Simulation summary

1. 2H-WSe2, substitutional Bi on the Se site: r2SCAN+rVV10 bismuth Bader net charge at a total defect charge of 0 0.24 e, bismuth Bader net charge at a total defect charge of -1 0.08 e
2. zinc blende GeSi (space group F-43m), substitutional Bi on the Si site: r2SCAN meta-GGA bismuth Bader net charge at a total defect charge of +1 0.05 e
3. 2H-MoS2 (space group P63/mmc), substitutional Bi on the S site: r2SCAN+rVV10 bismuth Bader net charge at a total defect charge of 0 0.45 e, bismuth Bader net charge at a total defect charge of -1 0.30 e
4. α-Ga2O3 (space group R-3c), substitutional Bi on the Ga site: r2SCAN meta-GGA bismuth Bader net charge at a total defect charge of +2 2.63 e, bismuth Bader net charge at a total defect charge of +1 2.25 e, bismuth Bader net charge at a total defect charge of 0 1.99 e
5. AlN, substitutional Bi on the Al site: r2SCAN meta-GGA bismuth Bader net charge at a total defect charge of +2 1.95 e, bismuth Bader net charge at a total defect charge of +1 1.66 e, bismuth Bader net charge at a total defect charge of 0 1.45 e, bismuth Bader net charge at a total defect charge of -1 0.91 e, bismuth Bader net charge at a total defect charge of -2 0.34 e
6. InAs, substitutional Bi on the As site: r2SCAN+rVV10 bismuth Bader net charge at a total defect charge of 0 -0.50 e